1. pristine (-111) facet of m-ZrO2, F atom (bonded to C, and to Zr of the surface) of intact adsorbed CHF3, coverage 0.75 per nm²: PBEsol ΔSCF on r2SCAN+rVV10 geometries (remark: not checked against measurements) ΔBE(F 1s) vs. F bonded to C in CHF3(g) -0.91 eV
2. clean bixbyite In2O3(111) surface, F atom (bonded to Mo, and to In of the surface; one of 2 alike) of intact adsorbed MoF6, coverage 0.56 per nm²: HSE06 ΔSCF on r2SCAN+rVV10 geometries (remark: not checked against measurements; partly dissociated, with a bond stretched by over 18%; at best metastable, as a reacted form is lower; a bond of the surface opens) ΔBE(F 1s) vs. F bonded to Mo in MoF6(g) -4.20 eV
3. bare TiN(100), F atom (in C5H2F5O2; bonded to C; one of 4 alike) of reacted hexafluoroacetylacetone (enol) (split into C5H2F5O2 (on Ti) and F (on Ti)), coverage 0.86 per nm²: RPBE ΔSCF on r2SCAN+rVV10 geometries (remark: not checked against measurements; other products may be lower) core-level F 1s binding-energy shift (relative to F bonded to C in gaseous Hhfac, a mean over 6 such atoms, after adding the adsorbate-free surface's work function) -2.83 eV
4. clean C54 TiSi2(001) surface, F atom (bonded to Si, and to Ti of the surface) of intact adsorbed SiF2, coverage 0.64 per nm²: r2SCAN ΔSCF on r2SCAN+rVV10 geometries (remark: not checked against measurements; the thin slab distorts; the surface is metastable, as it has a lower form; a bond of the surface opens) ΔBE(F 1s) vs. F bonded to Si in SiF2(g) (adsorbate-free surface work function Φ added) -3.42 eV, F 1s BE shift, initial-state part (adsorbate-free surface WF added, reference: F bonded to Si in gas-phase SiF2) -0.14 eV, electronic relaxation part of the work-function-corrected fluorine 1s XPS shift vs. F attached to Si in SiF2 vapour (Φ of the adsorbate-free surface added) -3.28 eV
5. Si(100)-(2×1) with the dangling bond of every dimer atom saturated by one Cl, F atom (in F2Si; bonded to Si; one of 2 alike) of reacted SiF2 (turned into ClF2Si (with Cl from the slab, on Si)), coverage 0.85 per nm²: r2SCAN ΔSCF on r2SCAN+rVV10 geometries (remark: not checked against measurements; other products may be lower) ΔBE(F 1s) vs. F bonded to Si in SiF2(g) -1.48 eV, initial-state component of the F 1s binding energy shift with respect to F bound to Si in gaseous SiF2 0.39 eV, core-hole screening part of the F 1s CLS relative to F bonded to Si in an isolated SiF2 molecule -1.87 eV
6. amorphous HfO2 with 6.7 OH per nm², F atom (bonded to 2 Hf of the surface) of reacted ClF3 (split into ClF (with no bond to the surface) and 2 × F (on Hf)), coverage 0.84 per nm²: HSE06 ΔSCF on r2SCAN+rVV10 geometries (remark: not checked against measurements; one small patch, and a learned potential made the glass; other products may be lower) F 1s core-level shift vs. the mean of the 3 F atoms bonded to Cl in gas-phase ClF3 -4.27 eV
7. pristine iridium (111) substrate, F atom (bonded to Ta; 4.4 Å above the adsorbate-free surface's top heavy atom) of intact adsorbed TaF5, coverage 0.98 per nm²: PBEsol ΔSCF on r2SCAN+rVV10 geometries (remark: not checked against measurements; a charge-transfer final state, so the main line may lie higher) ΔEB(F 1s) + Φ(adsorbate-free surface), relative to the average over 5 F bonded to Ta in gaseous TaF5 -3.26 eV
8. bare InP(110) surface, F atom (bonded to P of the surface; one of 2 alike) of reacted NF3 (split into N (on In and P), 2 × F (on P) and F (on In)), coverage 0.68 per nm²: PBEsol ΔSCF on r2SCAN+rVV10 geometries (remark: not checked against measurements; other products may be lower) ΔBE(F 1s) vs. F bonded to N in NF3(g) -3.90 eV
9. gaseous carbonyl fluoride (COF2), F atom (bonded to C; one of 2 alike), isolated molecule: all-electron r2SCAN ΔSCF on r2SCAN+rVV10 geometries ΔBE(F 1s) vs. F bonded to H in HF(g) 1.23 eV
10. Ge(100)-(2×1), with one OH and one H on each dimer, and every OH on the same side of the row, F atom (bonded to Ge of the surface) of reacted XeF2 (split into Xe (with no bond to the surface) and 2 × F (on Ge)), coverage 0.78 per nm²: PBEsol ΔSCF on r2SCAN+rVV10 geometries (remark: not checked against measurements; other products may be lower) ΔBE(F 1s) vs. F bonded to Xe in XeF2(g) -2.21 eV
11. AlN(0001), with three F for every four top Al atoms, F atom (bonded to W, and to Al of the surface; one of 2 alike) of intact adsorbed WF6, coverage 1.00 per nm²: PBEsol ΔSCF on r2SCAN+rVV10 geometries (remark: not checked against measurements; the slab has an unscreened polarization field; a bond of the surface opens) ΔBE(F 1s) vs. F bonded to W in WF6(g) -0.13 eV
12. pristine molybdenum (110) substrate, F atom (bonded to Si, and to Mo of the surface) of intact adsorbed SiMe3F, coverage 0.89 per nm²: RPBE ΔSCF on r2SCAN+rVV10 geometries (remark: not checked against measurements; at best metastable, as a reacted form is lower) core-level F 1s binding-energy shift (relative to F bonded to Si in gaseous SiMe3F, after adding the adsorbate-free surface's work function) -0.82 eV